Simulation summary

r2SCAN+U run on tetragonal Cl₇K₃Ni₂ in No. 139 finished: conduction-band effective mass = 2.10 m_e